When BaLaAl₂O₆ (#225) is calculated with SevenNet-l3i5 (machine-learned potential), the average volume per atom is 11.7 A^3/atom.